First-principles data

CsB<sub>4</sub>O<sub>6</sub> (P2<sub>1</sub>/c, monoclinic) by r2SCAN meta-GGA → incompressibility 28 GPa